Computed values

vanadium palladium silicide V6PdSi (Pm-3)
functional: r²SCAN
imaginary part of the interband dielectric function at 0.5 eV: 82
imaginary part of the interband dielectric function at 0.75 eV: 65
imaginary part of the interband dielectric function at 1 eV: 62
imaginary part of the interband dielectric function at 1.25 eV: 66
imaginary part of the interband dielectric function at 1.5 eV: 54
imaginary part of the interband dielectric function at 2 eV: 31

lanthanum tin nitride La3SnN (P63/mmc)
functional: r²SCAN+rVV10
magnetic moment on the lanthanum atom: 0.12 μB
magnetic moment on the tin atom: -0.05 μB

cubic TiS2
functional: r²SCAN
spectral reflectance R(λ) at 450 nm: 25 %
spectral reflectance R(λ) at 550 nm: 31 %
spectral reflectance R(λ) at 633 nm: 51 %
spectral reflectance R(λ) at 650 nm: 50 %

Rb3CrF7 (P4/mbm)
functional: r²SCAN+U shifted to the HSE06 gap
computed energy difference ΔE (absorption onset minus band gap): 2.00 eV
energy at which direct absorption first reaches 10 per micrometre: 4.74 eV
coefficient of direct absorption for 589 nm light: 0.00 per μm
η_max of an ideal 0.5 μm thick solar cell (direct transitions only): 0.5 %

BaO3 (Aea2)
functional: r²SCAN shifted to the HSE06 gap
static index of refraction (electronic only): 1.71
electronic contribution to the dielectric constant: 2.93
index of refraction at 589 nm: 1.73
zero-frequency electronic birefringence Δn(0): 0.103
double refraction for 589 nm light: 0.107
Abbe number: 47

GeSi (Pmma)
functional: r²SCAN
shear modulus of elasticity: 62.8 GPa
Young's modulus: 151 GPa
negative ratio of transverse to axial strain: 0.20
density: 3.91 g/cm3
modulus of hydrostatic compression: 84.4 GPa
elastic anisotropy (universal index): 0.26

HfWCr4 (F-43m)
functional: r²SCAN
spectral reflectance R(λ) at 450 nm: 63 %
spectral reflectance R(λ) at 550 nm: 66 %
spectral reflectance R(λ) at 633 nm: 65 %
spectral reflectance R(λ) at 650 nm: 65 %

C17H15NO5 (P-1)
functional: r²SCAN+rVV10
electron effective mass m_e* (11° off the b-axis): 9.4 m_0
electron effective mass at 14° from the normal to the bc plane: 19 m_0

rubidium thallium nickel fluoride Rb2TlNi2F7 (I4/mmm)
functional: r²SCAN+U
magnetic moment: 0.00 μB per atom

Mg-Pt compound MgPt2 (C2/m)
functional: r²SCAN
volume: 15.4 Å³ per atom

Tl2Fe2USe4 (C2/m)
functional: r²SCAN
magnetic moment: 0.44 μB per atom

calcium uranium phosphide CaU3P4 (Cmmm)
functional: r²SCAN
avg. Bader vol. (Ca): 13.4 Å3
avg. Bader vol. (U): 21.3 Å3
avg. Bader vol. (P): 27.8 Å3

Ba-Rh-Pd-Bi compound Ba2RhPd3Bi4 (P-4m2)
functional: r²SCAN+rVV10
density of states at the Fermi energy including spin-orbit interaction: 0.57 per eV per atom

barium zinc indium silicide Ba2Zn4InSi3 (P-4m2)
functional: r²SCAN
5p orbital population per In atom (occupied states): 2.7
occupied In 5p band center relative to the Fermi level: -2.91 eV
3p orbital population per Si atom (occupied states): 3.9
occupied Si 3p band center relative to the Fermi level: -2.46 eV

Pr2O3 (Ia-3)
functional: r²SCAN
C11: 181 GPa
C12: 102 GPa
C44: 57.7 GPa

calcium aluminum oxide CaAl2O4 (P21/m)
functional: r²SCAN
electron effective mass along a: 0.96 m_0
electron effective mass m_e* along the b direction: 1.0 m_0
electron effective mass perpendicular to the ab plane: 10 m_0